Formula & Symmetry & System & Method & Remark & Apparent Hall density at T = 295 K based on the magnitude of the average RH [×10²² cm⁻³] & μH/λ at 295 K (mean free path λ in nm) [cm² V⁻¹ s⁻¹] \\
\hline
CuZr₂Ge₄ & Cmcm & r²SCAN geometry, c < a < b setting & PBEsol + Boltzmann transport with a constant mean free path & the same calculation in r2SCAN missed its lab check; so anisotropic that a polycrystal's value can lie far from the mean & 0.725 & 3.67 \\
L12 Ir₃Ti & Pm3̄m & after r2SCAN structural relaxation & HSE06 + Boltzmann transport with a constant mean free path & the same calculation in r2SCAN missed its lab check & 3.06 & 2.16 \\
Mg4Rh7As6 & Im-3m & r2SCAN structure & r²SCAN + spin-orbit coupling + Boltzmann transport with a constant mean free path & the same calculation in r2SCAN missed its lab check & 1.28 & 1.67 \\
Pt2Mo-type Ni₂V & - & r²SCAN geometry, a < b < c setting & LAK + Boltzmann transport with a constant mean free path & the same calculation in r2SCAN missed its lab check; so anisotropic that a polycrystal's value can lie far from the mean & 18.2 & 0.492 \\
MoIr3 & P63/mmc & r2SCAN structure & LAK + Boltzmann transport with a constant mean free path & the same calculation in r2SCAN missed its lab check & 17.6 & 0.379 \\
rock-salt LaSb & - & after r2SCAN structural relaxation & r²SCAN + Boltzmann transport with a constant mean free path & this method missed its lab check; without dispersion, so weakly bound layers or chains may lie too far apart; its Fermi surface is small, so slight doping could change this greatly; the bands' parts of the mean Hall coefficient nearly cancel, so unequal scattering could change even its sign & 0.0644 & 3.17 \\
Ru₂BaP₂ & I4/mmm & after r2SCAN structural relaxation & PBEsol + Boltzmann transport with a constant mean free path & the same calculation in r2SCAN missed its lab check & 2.96 & 0.899 \\
TaGe₂ & P6₂22 & after r2SCAN structural relaxation & LAK + Boltzmann transport with a constant mean free path & the same calculation in r2SCAN missed its lab check & 1.57 & 2.28 \\